crystal & case & functional & remark & total electron impact ionisation cross-section at 70 eV [Å²] & total electron impact ionisation cross-section at 100 eV [Å²] & total electron impact ionisation cross-section at 200 eV [Å²] & total electron impact ionisation cross-section at 500 eV [Å²] & total electron impact ionisation cross-section at 1000 eV [Å²] \\
\hline
gaseous RuOF & name: fluorooxoruthenium & binary-encounter-Bethe (BEB) theory on G0W0 levels//ωB97X-D3(BJ) & not checked against measurements; a ground state's spin is unsure & 8.13 & 8.30 & 7.18 & 4.55 & 2.84 \\
gaseous InH2(NEtMe) & name: (ethylmethylamido)dihydridoindium & binary-encounter-Bethe (BEB) theory on G0W0 levels//ωB97X-D3(BJ) & not checked against measurements & 16.9 & 16.5 & 13.2 & 7.87 & 4.81 \\
gaseous RhCl & name: rhodium monochloride & binary-encounter-Bethe (BEB) theory on G0W0 levels//ωB97X-D3(BJ) & not checked against measurements & 10.6 & 10.2 & 8.14 & 4.82 & 2.93 \\
gaseous Me2SO & name: dimethyl sulfoxide & binary-encounter-Bethe (BEB) theory on G0W0 levels//ωB97X-D3(BJ) & not checked against measurements & 11.3 & 11.1 & 8.86 & 5.23 & 3.17 \\
gaseous Y(SH)3 & name: tris(sulfanyl)yttrium & binary-encounter-Bethe (BEB) theory on G0W0 levels//ωB97X-D3(BJ) & not checked against measurements & 17.7 & 16.5 & 12.2 & 6.83 & 4.06 \\
gaseous B(OH) & name: hydroxoboron & binary-encounter-Bethe (BEB) theory on G0W0 levels//ωB97X-D3(BJ) & not checked against measurements & 3.84 & 3.77 & 3.06 & 1.84 & 1.13 \\
gaseous SiH3(dmp) & name: (3-dimethylaminopropyl)silane & binary-encounter-Bethe (BEB) theory on G0W0 levels//ωB97X-D3(BJ) & not checked against measurements & 21.8 & 21.0 & 16.3 & 9.40 & 5.65 \\
gaseous GeCl3(Me-amd) & name: trichloro(N,N'-dimethylacetamidinato)germane & binary-encounter-Bethe (BEB) theory on G0W0 levels//ωB97X-D3(BJ) & not checked against measurements & 28.7 & 27.7 & 21.6 & 12.5 & 7.50 \\
gaseous Rh(O)H2 & name: dihydridooxorhodium & binary-encounter-Bethe (BEB) theory on G0W0 levels//ωB97X-D3(BJ) & not checked against measurements & 8.24 & 8.23 & 6.89 & 4.24 & 2.62 \\
gaseous RuCl2Br2 & name: dibromodichlororuthenium & binary-encounter-Bethe (BEB) theory on G0W0 levels//ωB97X-D3(BJ) & not checked against measurements & 20.5 & 19.6 & 15.2 & 8.73 & 5.24 \\
gaseous Nb(SiMe3)Cl4 & name: tetrachloro(trimethylsilyl)niobium & binary-encounter-Bethe (BEB) theory on G0W0 levels//ωB97X-D3(BJ) & not checked against measurements & 31.9 & 30.4 & 23.4 & 13.4 & 8.02 \\
gaseous CH2SiMe3 & name: trimethylsilylmethyl radical & binary-encounter-Bethe (BEB) theory on G0W0 levels//ωB97X-D3(BJ) & not checked against measurements & 16.2 & 15.4 & 11.9 & 6.81 & 4.08 \\
gaseous Sc(OH)(OEt)2 & name: diethoxo(hydroxo)scandium & binary-encounter-Bethe (BEB) theory on G0W0 levels//ωB97X-D3(BJ) & not checked against measurements & 21.5 & 21.3 & 17.4 & 10.5 & 6.39 \\
gaseous ZnMe2(thf) & name: dimethyl(tetrahydrofuran)zinc & binary-encounter-Bethe (BEB) theory on G0W0 levels//ωB97X-D3(BJ) & not checked against measurements & 21.9 & 21.7 & 17.9 & 11.0 & 6.87 \\
gaseous ZnMeEt & name: ethyl(methyl)zinc & binary-encounter-Bethe (BEB) theory on G0W0 levels//ωB97X-D3(BJ) & not checked against measurements & 12.5 & 12.3 & 10.2 & 6.33 & 3.98 \\
gaseous CrS3 & name: chromium trisulfide & binary-encounter-Bethe (BEB) theory on G0W0 levels//ωB97X-D3(BJ) & not checked against measurements; spin-contaminated & 14.8 & 14.2 & 11.0 & 6.41 & 3.87 \\
gaseous WO2(NEt2)2 & name: bis(diethylamido)dioxotungsten & binary-encounter-Bethe (BEB) theory on G0W0 levels//ωB97X-D3(BJ) & not checked against measurements & 35.8 & 35.2 & 28.3 & 16.8 & 10.2 \\
gaseous TeCl(NCO) & name: chloro(isocyanato)tellurium & binary-encounter-Bethe (BEB) theory on G0W0 levels//ωB97X-D3(BJ) & not checked against measurements & 12.7 & 12.3 & 9.70 & 5.66 & 3.43 \\
gaseous SeCl & name: selenium monochloride & binary-encounter-Bethe (BEB) theory on G0W0 levels//ωB97X-D3(BJ) & not checked against measurements & 7.79 & 7.27 & 5.42 & 3.02 & 1.79 \\
gaseous SbHMe & name: hydrido(methyl)antimony & binary-encounter-Bethe (BEB) theory on G0W0 levels//ωB97X-D3(BJ) & not checked against measurements & 8.80 & 8.09 & 5.93 & 3.28 & 1.94 \\
gaseous ScCl2(NHMe) & name: dichloro(methylamido)scandium & binary-encounter-Bethe (BEB) theory on G0W0 levels//ωB97X-D3(BJ) & not checked against measurements & 16.2 & 15.6 & 12.2 & 7.11 & 4.29 \\
gaseous GaH3(NCMe) & name: (acetonitrile)trihydridogallium & binary-encounter-Bethe (BEB) theory on G0W0 levels//ωB97X-D3(BJ) & not checked against measurements & 10.9 & 10.6 & 8.62 & 5.30 & 3.32 \\